Computed values

Formula, Symmetry, System, Theory, Remark, Result
antipolar orthorhombic (Pbca) HfO2 with La on 3.12% of the cation sites and F on 1.56% of the anion sites, -, "stress-free, one quasi-random Hf31LaO63F cell", r2SCAN+rVV10, -, average Bader charge of La 2.16 e; average Bader charge of Hf 2.73 e; average Bader charge of O -1.36 e; average Bader charge of F -0.81 e
amorphous SiO2 with 4.1 OH per nm², -, "reaction O-H* + WCl5 → O-WCl4* + HCl at a full inhibitor layer of (dimethylamino)trimethylsilane (bound by SiMe3(NMe2) + H* → SiC3H9* + C2H7N; 2.8 per nm²), less one molecule per cell,, 1.45 nm² cell, gas at 10 Pa", transition-state theory on HSE06-D3(BJ)//r2SCAN+rVV10, "not checked against measurements; from a constrained structure, not a true saddle; one patch of a glass that a learned potential made; the slab has a lower form; with estimated vibrations", "log10 of the net turnover frequency in s⁻¹ at 250 °C, neglecting competing reactions 1.4; log10 of the net turnover frequency in s⁻¹ at 400 °C, neglecting competing reactions 1.0; log10 of the net turnover frequency in s⁻¹ at 550 °C, neglecting competing reactions 0.8"
fully H-covered 4H-SiC(0001) (one adatom on each surface Si site), -, surface C atom (bonded to 4 Si; 0.6 Å below the surface's top heavy atom; one of 12 alike), r2SCAN on r2SCAN+rVV10 geometries, -, "ground-state Bader charge of C -2.75 e; C Bader charge (core-hole state, incl. hole charge) -2.37 e"
wurtzite ZnO alloyed with Mg at 33.3% of the cation sites, -, "biaxially strained (+2%) (0001) film, single Zn₃₂Mg₁₆O₄₈ SQS, coherent polarization reversal through the layered hexagonal phase", PBEsol, -, "spontaneous polarisation along c, taken as half the switched charge 73.4 μC cm⁻²"
the gas-phase dissociation ReO3Cl⁺ → ReO2Cl⁺ + O, -, -, ωB97M-V//ωB97X-D3(BJ), not checked against measurements, D(0 K) 3.65 eV
the reaction Co(PF3)* → Co* + PF3* on Al/Co-terminated CoAl(110), -, -, optB88-vdW//rev-vdW-DF2, this method puts whole depositions too far uphill; the program warned about an electronic state, reaction energy with each species adsorbed separately -0.66 eV
polar orthorhombic Hf₀.₅Zr₀.₅O₂ (space group 29) with cation-site La at 6.25% and compensating O vacancies on 1.56% of the O sublattice, -, "zero stress, single Hf₁₅Zr₁₅La₂O₆₃ SQS, homogeneous polarization switching via Pbcm, O ions crossing the cation planes", r2SCAN+rVV10, -, average displacement of the anions with respect to the cations 0.697 Å; Z* of an anion averaged over its travel -2.03 e
a-InGaZnO (In:Ga:Zn = 5:1:6), -, "O atom (neighbours Ga at 1.91 Å (which has 4 O), Zn at 2.01 Å (4 O), In at 2.26 Å (5 O), In at 2.28 Å (5 O); 2.14 Å from the defect) at an O vacancy (charge +2; the missing O was bonded to 1 In, 1 Ga and 2 Zn; nearest metals Zn at 2.0 Å, Ga at 2.1 Å, In at 2.3 Å, Zn at 2.8 Å and Zn at 3.0 Å)", r2SCAN, such values missed their lab check; a learned potential made the glass, C_Q(¹⁷O) -2.03 MHz; EFG tensor asymmetry 0.26
zinc blende AlN doped with 33.3% Sc on the cation sites, -, "relaxed lattice parameters and positions (zero stress), one Al₃₂Sc₁₆N₄₈ SQS, no configurational averaging", PBEsol, -, a lattice parameter 4.532 Å
perovskite SrSnO3, -, "(001) film at 0% biaxial strain, space group Pnma, pseudocubic axes a ≤ b", PBEsol on r2SCAN+rVV10 geometries, this method missed its lab check, ion-clamped dielectric constant in the a direction 4.44; high-frequency dielectric constant along b 4.43; clamped-ion dielectric constant in the c direction 4.44
Zn_i in a-SiCN:H ([H] = 21 at.%), -, "charge state +2, averaged over the lowest-energy site in each cell", r2SCAN, the glass is a bond-switching model; the guest binds to a flaw of the glass in some cells, electrons lost by Zn according to Bader charge analysis 1.06 e; total spin magnetic moment 0 μB
rutile-type TiO₂ with 2 substitutional In on the Ti sublattice and 1 vacancy on the O sublattice per 8-formula-unit cell, -, "lowest-energy ordering found, stress-free Imm2 structure, ideal rutile setting with a ≤ b, clamped single-domain response at 0 K", r2SCAN+rVV10 with PBEsol's Born charges and ε∞, this method missed its lab check; undoped rutile TiO2 comes out much too soft, secant permittivity along b between ±1 MV/cm 34.5; electric-field-induced polarisation at 1 MV/cm along the stiffer of +b and −b 2.94 μC cm⁻²; dielectric energy density at 1 MV/cm applied in the less easily polarised sense of the b axis 1.47 J/cm³; induced polarization along b at 1 MV/cm for the field polarity with the larger response 2.99 μC cm⁻²; ESD at 1 MV/cm along b (softer bias polarity) 1.49 J/cm³
a polycrystalline C11b WSi2 interconnect line with a 0.5 nm nonconducting liner, -, "trench twice as deep as wide, 295 K, diffuse walls, grains as long as the conductor is wide", r2SCAN + a Boltzmann-Landauer line model, not checked against measurements; some of the line model's inputs missed their lab checks; the grain boundaries' resistance may depend on the cell; the grain boundaries' resistance may not be converged; another form of a grain boundary would change it, R_line per unit length at trench CD = 8 nm 30000 Ω/μm; R_line per unit length at trench CD = 10 nm 14600 Ω/μm; R_line per unit length at trench CD = 15 nm 4090 Ω/μm; R_line per unit length at trench CD = 20 nm 1700 Ω/μm; R_line per unit length at trench CD = 50 nm 115 Ω/μm
gaseous MoH(BH2O)Cl4, -, -, ωB97X-D3(BJ), "a species has a lower, rearranged form", permanent electric dipole moment (μ) 2.20 D
isolated Mg⁰–Co⁰ atom pair, -, "classical trajectories on the repulsive branch of the lowest potential curve found, at the stated c.m. energy", scalar-relativistic CCSD(T), "not checked against measurements; less sure, as one determinant describes the pair poorly", elastic momentum-transfer cross section Q_m at 100 eV 2.78 Å²; elastic momentum-transfer cross section Q_m at 300 eV 1.63 Å²; elastic momentum-transfer cross section Q_m at 1000 eV 0.764 Å²; elastic momentum-transfer cross section Q_m at 3000 eV 0.351 Å²
cubic rhodium (Rh), "Fm3̄m, #225", "interstitial S atom (Sᵢ), in 1 bar H₂S + 1 bar H₂, provided no compound precipitates", PBEsol on rescaled r2SCAN geometries, not checked against measurements, log10 of the sulfur solubility (atoms per host atom) at 100 °C -32.0; log10 of the sulfur solubility (atoms per host atom) at 400 °C -19.1; log10 of the sulfur solubility (atoms per host atom) at 800 °C -13.0
an O vacancy near the interface of amorphous ZrO2 on amorphous Al2O3, -, "1.8 Å into the amorphous ZrO2 from interface 1, at a site bonded to 4 Zr", HSE06, one site in one model, "total spin magnetisation in charge state +1 1 μB; minimum zirconium–zirconium separation across the vacancy in the +1 charge state 3.24 Å; Hirshfeld spin on the main spin-bearing atom, Zr, q = +1 0.56 μB"
surface reaction MoO(C₂H₅)Cl₃* + H* ⟶ MoOCl₃* + C₂H₆* on the Mo(110) slab, -, -, optB88-vdW//rev-vdW-DF2, this method puts whole depositions too far uphill, reaction energy with each species adsorbed separately -0.47 eV
wurtzite Al₀.₇₅Sc₀.₂₅N alloyed with B at 4.17% of the cation sites, -, "0 GPa, one Al₃₄Sc₁₂B₂N₄₈ quasirandom supercell, spatially uniform +P to −P switching through P6_3/mmc", r2SCAN+rVV10, this method missed its lab check; real films switch at far lower fields, "intrinsic coercive field from the maximum slope of the switching path, forward 17.0 MV/cm; intrinsic coercive field for backward switching, from the steepest slope of the energy path 16.6 MV/cm"
fluorine adatom on palladium (111), -, -, transition-state theory on PBEsol, the same calculation in r2SCAN+rVV10 missed its lab check on barriers, per-path rate constant for hopping in the lowest-barrier direction at 25 °C 6.2e+09 s⁻¹; per-path rate constant for hopping in the lowest-barrier direction at 100 °C 2.7e+10 s⁻¹; per-path rate constant for hopping in the lowest-barrier direction at 250 °C 1.4e+11 s⁻¹; per-path rate constant for hopping in the lowest-barrier direction at 400 °C 3.5e+11 s⁻¹
a-InGaZnO (In:Ga:Zn = 4:1:1), -, "O atom (bonded to 3 In and 1 Ga; 3.79 Å from the defect) at an O vacancy (charge +2; the missing O was bonded to 2 In and 2 Ga; nearest metals Ga at 2.2 Å, In at 2.3 Å, In at 2.5 Å, Ga at 2.8 Å and Zn at 3.3 Å)", HSE06 on r2SCAN geometries, such values missed their lab check; a learned potential made the glass; includes a lasting rearrangement of the glass, C_Q(¹⁷O) -2.22 MHz
Ga in place of one Ta atom 1.3 Å below the Al-terminated Al3Ta(110) surface, -, Ga relaxes off the site, rev-vdW-DF2, -, height of the gallium atom over the uppermost atoms of the pristine surface -0.35 Å; off-centre displacement of the gallium atom 0.91 Å; shortest Ga–Al distance 2.71 Å; atoms-in-molecules (AIM) charge of gallium -0.73 e; maximum relaxation distance of any host atom 0.23 Å
"La-doped, O-deficient anatase TiO₂ (2 La_Ti + 1 V_O in 16 f.u.)", -, "minimum-energy configuration among those examined, symmetry P1, at zero applied stress", r2SCAN+rVV10, not checked against measurements; the anatase cell is partly reconstructed; functionals give different space groups, mean bond distance around Ti 1.938 Å; shortest nearest-neighbour bond length at Ti sites 1.686 Å; CN_eff(Ti) 5.6; max. Ti displacement from ideal site 0.61 Å; mean bond distance around La 2.368 Å; shortest nearest-neighbour bond length at La sites 2.255 Å
gas-phase ion-pair dissociation e⁻ + SF₅ → SF₄⁺ + F⁻ + e⁻, -, -, r2SCAN-D4//ωB97X-D3(BJ), not checked against measurements, thermodynamic threshold energy at 0 K 10.16 eV